r²SCAN+rVV10 gives the reaction Ge-S + NH3 → Ge-NH2 + H-S of one molecule with one Ge-S bond in vitreous GeS₂ (initial adsorbate-free structure, one representative bond, r = 2.22 Å, attacked atom Ge (neighbors S ×4), leaving atom S (neighbors Ge ×2, bond angle 100°)) (remark: a learned potential made the glass) an atoms-in-molecules (AIM) charge on the Ge undergoing attack of 1.38 e and a partial charge (Bader) on the leaving S of -0.67 e. r²SCAN+rVV10 gives the reaction Ge-O + HCl → Ge-Cl + H-O of one molecule with one Ge-O bond in amorphous GeO2 (at one 1.75 Å bond picked for a low transition state, with the attacked Ge bonded to 4 O, and the leaving O to 2 Ge at an angle of 128° to the bond, before the molecule comes) (remark: a learned potential made the glass) an atoms-in-molecules (AIM) charge on the Ge undergoing attack of 2.51 e and a partial charge (Bader) on the leaving O of -1.24 e. r²SCAN+rVV10 gives the reaction Ge-Ge + HF → Ge-F + H-Ge of one molecule with one Ge-Ge bond in amorphous GeSe (at one 2.5 Å bond picked as typical, with the attacked Ge bonded to 2 Se and 2 Ge, and the leaving Ge to 2 Se and 2 Ge at angles of 92°, 99° and 144° to the bond, in the product) (remark: a learned potential made the glass) an atoms-in-molecules (AIM) charge on the Ge undergoing attack of 1.05 e, a partial charge (Bader) on the leaving Ge of 0.88 e, a QTAIM charge of the molecule's F atom of -0.76 e and a Bader charge of the transferred hydrogen of -0.30 e.